Simulation summary

HSE06 on r2SCAN geometries gives an O atom (bonded to 3 In; 2.68 Å from the defect) at interstitial H (charge -1; as H on metal; nearest metals In at 1.7 Å, Ga at 2.6 Å, In at 2.7 Å, Ga at 2.8 Å and Zn at 2.8 Å) in non-crystalline In–Ga–Zn oxide with [In]:[Ga]:[Zn] = 1:4:1 (remark: such values missed their lab check; a learned potential made the glass; usually not the lowest form at this charge; the sign means little, as η is near 1) a ¹⁷O QCC (C_Q) of 3.27 MHz. r2SCAN with semicore states gives an O atom (bonded to 3 Zn at 1.90 to 1.93 Å) in amorphous Ga-Zn oxide (Ga:Zn = 1:2) (defect-free, quenched sample 7) (remark: such values missed their lab check; a learned potential made the glass) a ¹⁷O QCC (C_Q) of 4.35 MHz. LAK on r2SCAN geometries gives an O atom (bonded to 3 In and 1 Zn; 3.45 Å from the defect) at two interstitial H from a split H2 (charge 0; as one H on metal and a hydroxyl; the metals nearest to either H are In at 1.8 Å, In at 2.6 Å, In at 2.6 Å, In at 2.6 Å and In at 2.7 Å) in non-crystalline In–Ga–Zn oxide with [In]:[Ga]:[Zn] = 4:1:1 (remark: such values missed their lab check; a learned potential made the glass) a ¹⁷O QCC (C_Q) of -3.34 MHz. LAK on r2SCAN geometries gives an O atom (bonded to 4 Zn; 3.45 Å from the defect) at an O vacancy (charge +2; the missing O was bonded to 1 In and 3 Zn; nearest metals Zn at 1.6 Å, Zn at 2.2 Å, Zn at 2.2 Å, In at 3.2 Å and In at 3.3 Å) in amorphous In-Zn-O with In:Zn = 1:2 (remark: such values missed their lab check; a learned potential made the glass; includes a lasting rearrangement of the glass) a ¹⁷O QCC (C_Q) of -1.57 MHz. r2SCAN meta-GGA predicts that an O atom (neighbours Ga at 1.79 Å (which has 4 O), Ga at 1.88 Å (4 O), Ga at 1.98 Å (3 O); 3.05 Å from the defect) at an O vacancy holding one H (charge -1; as H on metal; the missing O was bonded to 3 Ga; nearest metals Ga at 1.5 Å, Ga at 1.7 Å, Ga at 2.1 Å, Zn at 3.6 Å and Ga at 3.6 Å) in amorphous Ga-Zn oxide (Ga:Zn = 2:1) (remark: such values missed their lab check; a learned potential made the glass; metals trap two of the electrons) has a ¹⁷O QCC (C_Q) of 5.69 MHz and an EFG asymmetry parameter η of 0.23. r2SCAN meta-GGA gives an O atom (bonded to 3 Ga; 3.12 Å from the defect) at an O vacancy holding one H (charge +1; as H on metal; the missing O was bonded to 3 Ga; nearest metals Ga at 1.6 Å, Ga at 2.0 Å, Ga at 3.0 Å, Ga at 3.1 Å and Zn at 3.3 Å) in amorphous Ga-Zn-O with Ga:Zn = 5:1 (remark: such values missed their lab check; a learned potential made the glass; includes a lasting rearrangement of the glass) a ¹⁷O QCC (C_Q) of 6.17 MHz and an EFG asymmetry parameter η of 0.33. r2SCAN with semicore states predicts that an O atom (bonded to 2 Ga and 2 Zn at 1.92 to 2.14 Å) in non-crystalline In–Ga–Zn oxide with [In]:[Ga]:[Zn] = 1:3:2 (defect-free, quenched sample 8) (remark: such values missed their lab check; a learned potential made the glass) has a ¹⁷O QCC (C_Q) of 2.50 MHz. LAK on r2SCAN geometries predicts that an O atom (bonded to 3 In and 1 Ga at 1.90 to 2.38 Å) in non-crystalline In–Ga–Zn oxide with [In]:[Ga]:[Zn] = 3:1:1 (defect-free, quenched sample 6) (remark: such values missed their lab check; a learned potential made the glass) has a ¹⁷O QCC (C_Q) of 2.14 MHz. r2SCAN meta-GGA gives an O atom (bonded to 2 In, 1 Ga and 1 Zn; 3.33 Å from the defect) at an O vacancy with one H 3.4 Å away (charge -1; as H on metal; the missing O was bonded to 3 In and 1 Zn; the metals nearest to the vacant site are Ga at 1.6 Å, In at 1.7 Å, In at 2.4 Å, Zn at 3.0 Å and In at 3.6 Å) in non-crystalline In–Ga–Zn oxide with [In]:[Ga]:[Zn] = 2:1:1 (remark: such values missed their lab check; a learned potential made the glass; metals trap two of the electrons, and in HSE06 such forms are almost never as stable as charge +1) a ¹⁷O QCC (C_Q) of 1.30 MHz and an EFG asymmetry parameter η of 0.84. r2SCAN meta-GGA predicts that an O atom (bonded to 2 In and 2 Zn; 2.40 Å from the defect) at an O vacancy (charge +2; the missing O was bonded to 3 In and 1 Zn; nearest metals Zn at 2.2 Å, In at 2.4 Å, In at 2.5 Å, In at 2.6 Å and In at 3.0 Å) in non-crystalline In–Ga–Zn oxide with [In]:[Ga]:[Zn] = 5:1:3 (remark: such values missed their lab check; a learned potential made the glass) has a ¹⁷O QCC (C_Q) of -1.81 MHz and an EFG asymmetry parameter η of 0.32. r2SCAN meta-GGA gives an O atom (bonded to 2 In and 1 Ga; 3.03 Å from the defect) at interstitial H (charge +1; as a hydroxyl; nearest metals Ga at 2.5 Å, In at 2.6 Å, In at 2.6 Å, In at 2.8 Å and Zn at 3.2 Å) in amorphous In-Ga-Zn oxide (In:Ga:Zn = 2:3:1) (remark: such values missed their lab check; a learned potential made the glass; includes a lasting rearrangement of the glass) a ¹⁷O QCC (C_Q) of 3.95 MHz and an EFG asymmetry parameter η of 0.12. HSE06 on r2SCAN geometries gives an O atom (bonded to 2 In and 1 Ga; 2.46 Å from the defect) at interstitial H (charge -1; as H on metal; nearest metals In at 1.8 Å, Ga at 1.9 Å, Ga at 2.6 Å, In at 2.7 Å and Ga at 3.2 Å) in amorphous In-Ga oxide (In:Ga = 1:2) (remark: such values missed their lab check; a learned potential made the glass; usually not the lowest form at this charge) a ¹⁷O QCC (C_Q) of 4.61 MHz. r2SCAN with semicore states predicts that an O atom (bonded to 2 In and 2 Zn at 1.95 to 2.18 Å) in amorphous In-Zn-O with In:Zn = 2:1 (defect-free, quenched sample 7) (remark: such values missed their lab check; a learned potential made the glass) has a ¹⁷O QCC (C_Q) of 3.01 MHz. r2SCAN with semicore states gives an O atom (bonded to 1 In and 2 Ga at 1.81 to 2.30 Å) in amorphous In-Ga-Zn oxide (In:Ga:Zn = 1:2:1) (defect-free, quenched sample 6) (remark: such values missed their lab check; a learned potential made the glass) a ¹⁷O QCC (C_Q) of 5.20 MHz. r2SCAN meta-GGA predicts that an O atom (bonded to 4 In; 3.88 Å from the defect) at an O vacancy with one H 2.8 Å away (charge -1; as H on metal; the missing O was bonded to 4 In; the metals nearest to the vacant site are In at 1.7 Å, In at 2.0 Å, In at 2.2 Å, In at 2.4 Å and Ga at 3.4 Å) in amorphous In-Ga-Zn oxide (In:Ga:Zn = 3:2:1) (remark: such values missed their lab check; a learned potential made the glass; it may ionize in a larger cell; metals trap two of the electrons, and in HSE06 such forms are almost never as stable as charge +1) has a ¹⁷O QCC (C_Q) of 3.04 MHz and an EFG asymmetry parameter η of 0.55. LAK on r2SCAN geometries predicts that an O atom (bonded to 3 Ga at 1.85 to 1.97 Å) in amorphous In-Ga-O with In:Ga = 1:5 (defect-free, quenched sample 5) (remark: such values missed their lab check; a learned potential made the glass; the sign means little, as η is near 1) has a ¹⁷O QCC (C_Q) of -4.31 MHz.